Simulation summary

1. a-In–Ga–Zn–O with cation ratio In:Ga:Zn = 1:2:1, Ga atom (neighbours O at 1.84, 1.92 and 1.93 Å; nearest metal Ga at 2.85 Å; 3.09 Å from the defect) with the most spin in its sphere at an O vacancy holding one H (charge 0; as H on metal; the missing O was bonded to 1 In and 2 Ga; nearest metals Ga at 1.8 Å, Ga at 2.3 Å, Ga at 3.1 Å, In at 3.4 Å and Ga at 3.5 Å): r2SCAN (remark: not checked against measurements; a learned potential made the glass; this method's Ga and In couplings were 30 to 70% too small in two measured radicals; the isotropic part lacks core polarization; this form is never the stable one in HSE06) isotropic ⁶⁹Ga hyperfine coupling 4035 MHz, principal ⁶⁹Ga hyperfine value (smallest in size) 3955 MHz, principal ⁶⁹Ga hyperfine value (middle in size) 3956 MHz, principal ⁶⁹Ga hyperfine value (largest in size) 4196 MHz